{"formula": "titanium tantalum oxide TiTaO4", "sg": "I4_1md, #109", "xc": "DFT-PBEsol", "remark": "without LO-TO splitting", "highest phonon wavenumber at q = 0 (without LO–TO splitting) [cm^-1]": 719}
{"formula": "tantalum iridium silicide TaIrSi", "sg": "F-43m, #216", "case": "-0.75% biaxial strain in the (001) plane", "xc": "DFT-r2SCAN", "remark": "without LO-TO splitting", "highest phonon wavenumber at q = 0 (without LO–TO splitting) [cm^-1]": 295}